Calculated properties

[PBEsol at r²SCAN's lattice] cubic zinc sulfide, complex formed by a substitutional Ag impurity at the Zn site and H in an interstitial position (Ag_Zn–H_i), charge 0, C3v symmetry, local vibrational mode: the 2nd highest of 4, a bend or wag of H across its bond to S, 2-fold degenerate: ω_harm (64-site cell, 1 k-point) = 527 1/cm